Computed values

Mg3CdO4 [Cmmm] by r²SCAN → second-order elastic constant C<sub>44</sub> 107 GPa, second-order elastic constant C<sub>55</sub> 81.5 GPa, second-order elastic constant C<sub>66</sub> 110 GPa
CaCuP2O7 [P-1] by r²SCAN → second-order elastic constant C<sub>11</sub> 184 GPa, second-order elastic constant C<sub>12</sub> 88.8 GPa, second-order elastic constant C<sub>13</sub> 48.5 GPa, second-order elastic constant C<sub>22</sub> 196 GPa, second-order elastic constant C<sub>23</sub> 54.1 GPa, second-order elastic constant C<sub>33</sub> 100 GPa
Mg<sub>5</sub>Tl<sub>2</sub> [Ibam] by r²SCAN → second-order elastic constant C<sub>11</sub> 74.2 GPa, second-order elastic constant C<sub>12</sub> 28.9 GPa, second-order elastic constant C<sub>13</sub> 31.7 GPa, second-order elastic constant C<sub>22</sub> 68.2 GPa, second-order elastic constant C<sub>23</sub> 31.2 GPa, second-order elastic constant C<sub>33</sub> 63.8 GPa
SrNiGa<sub>2</sub> [Cmcm] by r²SCAN → second-order elastic constant C<sub>11</sub> 141 GPa, second-order elastic constant C<sub>12</sub> 32.4 GPa, second-order elastic constant C<sub>13</sub> 52.4 GPa, second-order elastic constant C<sub>22</sub> 84.2 GPa, second-order elastic constant C<sub>23</sub> 35.4 GPa, second-order elastic constant C<sub>33</sub> 119 GPa
Sc4Sb2AsP [P2/m] by r²SCAN → second-order elastic constant C<sub>11</sub> 141 GPa, second-order elastic constant C<sub>12</sub> 45.0 GPa, second-order elastic constant C<sub>13</sub> 59.1 GPa, second-order elastic constant C<sub>22</sub> 141 GPa, second-order elastic constant C<sub>23</sub> 59.6 GPa, second-order elastic constant C<sub>33</sub> 135 GPa
La<sub>4</sub>Pd<sub>12</sub>Sn [Im-3m] by r²SCAN → second-order elastic constant C<sub>11</sub> 149 GPa, second-order elastic constant C<sub>12</sub> 104 GPa, second-order elastic constant C<sub>44</sub> 17.1 GPa
CaLa3Ir2 [Ibam] by r²SCAN → second-order elastic constant C<sub>44</sub> 7.9 GPa, second-order elastic constant C<sub>55</sub> 2.1 GPa, second-order elastic constant C<sub>66</sub> 10.9 GPa
Ba2NiTe4O10Cl2 [P-1] by r2SCAN+U → second-order elastic constant C<sub>11</sub> 81.9 GPa, second-order elastic constant C<sub>12</sub> 21.7 GPa, second-order elastic constant C<sub>13</sub> 34.0 GPa, second-order elastic constant C<sub>22</sub> 75.1 GPa, second-order elastic constant C<sub>23</sub> 25.6 GPa, second-order elastic constant C<sub>33</sub> 61.0 GPa
hexagonal ZnIn<sub>2</sub>S<sub>4</sub> [P-3m1] by r2SCAN+rVV10 → second-order elastic constant C<sub>11</sub> 102 GPa, second-order elastic constant C<sub>12</sub> 44.3 GPa, second-order elastic constant C<sub>13</sub> 17.9 GPa, second-order elastic constant C<sub>33</sub> 40.0 GPa, second-order elastic constant C<sub>44</sub> 7.8 GPa, second-order elastic constant C<sub>14</sub> -1.9 GPa
Ge<sub>5</sub>Te<sub>4</sub>Se [I4/mmm] by r2SCAN+rVV10 → second-order elastic constant C<sub>11</sub> 114 GPa, second-order elastic constant C<sub>12</sub> 47.0 GPa, second-order elastic constant C<sub>13</sub> -1.9 GPa, second-order elastic constant C<sub>33</sub> 170 GPa, second-order elastic constant C<sub>44</sub> 26.4 GPa, second-order elastic constant C<sub>66</sub> 86.4 GPa
C<sub>12</sub>H<sub>12</sub>Cl<sub>2</sub>CuN<sub>4</sub>O<sub>10</sub> [P-1] by r2SCAN+rVV10 → second-order elastic constant C<sub>44</sub> 9.5 GPa, second-order elastic constant C<sub>55</sub> 9.6 GPa, second-order elastic constant C<sub>66</sub> 8.8 GPa, second-order elastic constant C<sub>14</sub> -0.6 GPa, second-order elastic constant C<sub>15</sub> -4.5 GPa, second-order elastic constant C<sub>16</sub> -2.1 GPa
GaTeSe2 [P1] by r2SCAN+rVV10 → second-order elastic constant C<sub>44</sub> 6.8 GPa, second-order elastic constant C<sub>55</sub> 9.4 GPa, second-order elastic constant C<sub>66</sub> 12.1 GPa, second-order elastic constant C<sub>14</sub> 1.9 GPa, second-order elastic constant C<sub>15</sub> 3.3 GPa, second-order elastic constant C<sub>16</sub> 1.9 GPa